RbSc2Cl7 (Cmmm), -3% biaxial strain in the (001) plane | r²SCAN+D3(BJ) | lowest optical phonon at the zone centre (negative if imaginary): -33.74 cm⁻¹ | mean electronic relative permittivity: 3.563 | long-wavelength refractive index (mean over directions): 1.888
Bi2 Cd1 Se2 Te2 (C2) | WC (remark: doubtful: it includes the strain energy of another functional's geometry) | energy of formation: -0.2 eV/atom
Cd1 Cu2 S4 Si1 (Pmn2$_1$), at p = 5 GPa | DFT-PBEsol (remark: without LO-TO splitting) | top optical phonon: 545 cm-1
K3 O8 V1 (I$\bar{4}$2m) | DFT-PBEsol | volume: 14 Å³/atom
N1 Ti2 Zr2 (P4/mmm) | DFT (r2SCAN) | volume: 16 Å³/atom
Ca1 Te1 (Pmmn) | DFT (r2SCAN) | lowest optical phonon at the zone centre (negative if imaginary): 20.99 cm⁻¹
tetragonal LaVO$_4$ (I4$_1$/amd), at p = 4.5 GPa | DFT-PBEsol | calculated smallest direct gap: 3.107 eV
ordered Ta$_{0.5}$Nb$_{0.5}$As$_2$ (Cm), uniaxial strain ε = -3% along [001] | GAM | volume: 18 Å³/atom
Sb2 Se1 Zn1 (R3m) | HSE06+D3(BJ) | volume: 27 Å³/atom
O6 Pb1 S1 W1 (P3) | DD-r²SCANH | calculated smallest direct gap: 5.173 eV
Bi2 S3 Sb1 Sc6 (C2/m), uniaxial strain ε = -0.8% along [010] | DFT (r2SCAN) | longest distance from Sb to its first shell of neighbours: 2.915 Å | mean transverse strain: 0.205 %
delafossite YCuO$_2$ (R$\bar{3}$m), under biaxial strain of -2% in the (11$\bar{2}$0) plane | DFT (r2SCAN) | energy relative to the unstrained cell: 10.34 meV/atom | mean in-plane stress, positive in tension: -5.476 GPa
RbAsF4 (C2) | DFT-PBEsol | volume: 19 Å³/atom
BaMg2S3 (P-3m1) | PET-OMat-S (machine-learned potential) (remark: without LO-TO splitting) | top optical phonon: 335 cm-1
Al3 As4 B2 Sb1 (R3m) | hybrid DFT (HSE06) | calculated band gap: 0.0 eV
Fe1 Hf1 Ir1 Zn1 (F$\bar{4}$3m) | DFT (LDA) | density of states within about 0.2 eV of the Fermi level: 1.079 states/eV per atom | mean Fermi velocity: 2.246 10⁵ m/s | spin polarisation near the Fermi level: -64.77 % | shear modulus (Hill average): 74.78 GPa | Young's modulus (Hill average): 201.2 GPa | elastic constant C11: 278.2 GPa